First-principles data

orthorhombic titanium disilicide (TiSi2) (Cmcm, No. 63), interstitial niobium atom (Nb_i) | RPBE on r2SCAN geometries (remark: not checked against measurements; it pushes an atom of Ti off its site) | solution energy (against bulk Nb): 4.03 eV
Li atom dissolved interstitially in amorphous Ru50Ti50, relaxed from the largest voids, mean over sites | DFT (r2SCAN) (remark: not checked against measurements; a learned potential made the glass) | solution energy (against bulk Li): 0.65 eV
an extra Si atom in amorphous Ru46W28N26, relaxed from the largest voids, mean over sites | DFT (r2SCAN) (remark: not checked against measurements; a learned potential made the glass; the glass settled further at some sites) | solution energy (against bulk Si): -0.55 eV
Ni2Al3 (P-3m1), Cu on Ni's site | optB86b-vdW on r2SCAN geometries (remark: not checked against measurements) | solution energy (against bulk Cu and bulk Ni): 0.84 eV